Computed values

Q: What does DFT (r2SCAN) give for Fe3Co2 (#139)?
A: The reflectance (450 nm) is 50 %, the reflectance (550 nm) is 51 %, the reflectance (633 nm) is 53 % and the reflectance (650 nm) is 54 %.

Task: estimate the DFT (r2SCAN) result for Mn2Ir6B (#225).
Answer: reflectance (450 nm) 58 %, reflectance (550 nm) 56 %, reflectance (633 nm) 58 % and reflectance (650 nm) 59 %

Q: What does DFT (r2SCAN) give for Rh2Pt (#62)?
A: The reflectance (450 nm) is 77 %, the reflectance (550 nm) is 81 %, the reflectance (633 nm) is 82 % and the reflectance (650 nm) is 82 %.

Q: What does DFT (r2SCAN) give for TaAg2Au8 (Immm)?
A: The reflectance (450 nm) is 62 %, the reflectance (550 nm) is 62 %, the reflectance (633 nm) is 60 % and the reflectance (650 nm) is 60 %.